Simulation summary

[rMGGAC] hexagonal BaZnGe in P63/mmc, #194, biaxially strained by +2.4% in the (0001) plane: density of states within about 0.2 eV of the Fermi level = 0.104 states/eV per atom
[MS2] trigonal Ga4Sb3As in P3m1, #156: density of states within about 0.2 eV of the Fermi level = 0.029 states/eV per atom
[GAM] orthorhombic LaYPd2 in Amm2, #38 (remark: doubtful: it relaxed to a cell whose proportions differ from the given one's by over 8%): density of states within about 0.2 eV of the Fermi level = 0.845 states/eV per atom, mean Fermi velocity = 3.441 10⁵ m/s
[PBEsol+U] orthorhombic ScWO4 in Cmmm, #65 (remark: doubtful: the cells may be in different spin or electronic states, so their differences needn't come from the stated change): density of states within about 0.2 eV of the Fermi level = 0.366 states/eV per atom
[MS2] tetragonal ZrTa2Ga4 in I4/mmm, #139: density of states within about 0.2 eV of the Fermi level = 0.241 states/eV per atom
[DFT (LDA)] cubic BiTe in Fm-3m, #225, constrained to the InTe lattice: density of states within about 0.2 eV of the Fermi level = 0.624 states/eV per atom, mean Fermi velocity = 14.28 10⁵ m/s
[DFT-r2SCAN] hexagonal TaCuGe in P63/mmc, #194, constrained to the ZrCuGe lattice: density of states within about 0.2 eV of the Fermi level = 0.372 states/eV per atom, Drude plasma energy (mean over directions) = 2.954 eV, Drude plasma energy (in the basal plane) = 2.592 eV, Drude plasma energy (along c) = 3.570 eV, resistivity times mean free path, ρλ (mean over directions) = 23.92 10⁻¹⁶ Ω m², resistivity times mean free path, ρλ (in the basal plane) = 29.42 10⁻¹⁶ Ω m²
[DFT-HSE06] tetragonal CaCuSi3 in I4mm, #107: density of states within about 0.2 eV of the Fermi level = 0.174 states/eV per atom
[DFT-PBEsol] monoclinic WTa2S2Se4 in Cm, #8: density of states within about 0.2 eV of the Fermi level = 0.227 states/eV per atom
[DFT-HSE06] orthorhombic Zr3NbC4 in Cmmm, #65: density of states within about 0.2 eV of the Fermi level = 0.169 states/eV per atom
[vdW-DF3-opt1] tetragonal Zr2RuZn in P4/mmm, #123, constrained to the Ti2RuZn lattice: density of states within about 0.2 eV of the Fermi level = 0.459 states/eV per atom, mean Fermi velocity = 3.944 10⁵ m/s
[optB88-vdW] tetragonal Ti3Pd in I4/mmm, #139 (remark: doubtful: the average over energy may be far from the value at the Fermi level itself, and can even change the other way): density of states within about 0.2 eV of the Fermi level = 1.566 states/eV per atom
[LDA+SOC] trigonal Al2Tl2TeSe3 in P3m1, #156: density of states within about 0.2 eV of the Fermi level = 0.132 states/eV per atom
[DFT (LDA)] hexagonal YNi3Au2 in P6/mmm, #191, constrained to the YNi3Cu2 lattice: density of states within about 0.2 eV of the Fermi level = 0.917 states/eV per atom, largest spin moment on one atom = 0.000 μB
[DFT (LDA)] tetragonal TaAu5 in P4/mmm, #123: density of states within about 0.2 eV of the Fermi level = 0.458 states/eV per atom
[DFT-r2SCAN] monoclinic Sr2Cd4AlInSi2 in C2, #5, under 1.5 GPa pressure: density of states within about 0.2 eV of the Fermi level = 0.212 states/eV per atom
[DFT-r2SCAN] WPd4 in I4/m: density of states within about 0.2 eV of the Fermi level = 0.701 states/eV per atom
[DFT-r2SCAN] tetragonal WRu2Ni in P4/mmm, #123, uniaxial [001] strain of +1%: density of states within about 0.2 eV of the Fermi level = 0.531 states/eV per atom, mean Fermi velocity = 4.968 10⁵ m/s, energy relative to the unstrained cell = 0.999 meV/atom, uniaxial stress, positive in tension = 2.382 GPa
[DFT (LDA)] trigonal BaIrRhO6 in P312, #149: density of states within about 0.2 eV of the Fermi level = 0.635 states/eV per atom
[DFT (LDA)] orthorhombic MgZr3N in Pmmm, #47, biaxially strained by -3.6% in the (100) plane: density of states within about 0.2 eV of the Fermi level = 0.532 states/eV per atom, energy relative to the unstrained cell = 41.39 meV/atom, mean in-plane stress, positive in tension = -10.73 GPa
[DFT-r2SCAN] MnP-type PdSi in Pnma, -1.2% uniaxial strain along [001]: density of states within about 0.2 eV of the Fermi level = 0.264 states/eV per atom, energy relative to the unstrained cell = 0.882 meV/atom, uniaxial stress, positive in tension = -1.549 GPa
[DFT-PBEsol] hexagonal Zr2S in P63/mmc, #194: density of states within about 0.2 eV of the Fermi level = 0.432 states/eV per atom, shear modulus (Hill average) = 63.91 GPa, Young's modulus (Hill average) = 164.5 GPa, elastic constant C11 = 186.4 GPa, elastic constant C12 = 89.89 GPa, elastic constant C13 = 86.72 GPa
[LAK] Ni2AuIn in P4/mmm, on the lattice of Pd2AuIn: density of states within about 0.2 eV of the Fermi level = 0.619 states/eV per atom, spin polarisation near the Fermi level = -41.01 %, largest spin moment on one atom = 0.754 μB
[DFT (LDA)] hexagonal BaAlSn in P-6m2, #187: density of states within about 0.2 eV of the Fermi level = 0.521 states/eV per atom, mean Fermi velocity = 4.784 10⁵ m/s
[DFT (LDA)] rhombohedral Hf2TiSe6 in R-3, #148, biaxially strained by -3% in the (0001) plane: density of states within about 0.2 eV of the Fermi level = 0.213 states/eV per atom
[rMGGAC] tetragonal Pt2Al3 in I4/mmm, #139, constrained to the Co2Al3 lattice: density of states within about 0.2 eV of the Fermi level = 0.187 states/eV per atom
[r2SCAN+rVV10] orthorhombic La2ZnGa in Pmm2, #25: density of states within about 0.2 eV of the Fermi level = 0.716 states/eV per atom, mean Fermi velocity = 2.969 10⁵ m/s
[OFR2] PdCo8 in I4/mmm, +3% biaxial strain in the (001) plane: density of states within about 0.2 eV of the Fermi level = 1.079 states/eV per atom, spin polarisation near the Fermi level = -74.51 %, largest spin moment on one atom = 1.804 μB
[HSEsol] HfNiCuIn in F-43m: density of states within about 0.2 eV of the Fermi level = 0.279 states/eV per atom, mean Fermi velocity = 5.869 10⁵ m/s
[DFT-r2SCAN] V4C2SSe in P-6m2, on the lattice of Ti4C2SSe: density of states within about 0.2 eV of the Fermi level = 0.730 states/eV per atom
[HSEsol] TiSTe in P-3m1: density of states within about 0.2 eV of the Fermi level = 0.363 states/eV per atom
[r2SCAN+rVV10] 1T-PdSe2 in P-3m1, #164, under 2 GPa pressure: density of states within about 0.2 eV of the Fermi level = 0.384 states/eV per atom, mean Fermi velocity = 5.698 10⁵ m/s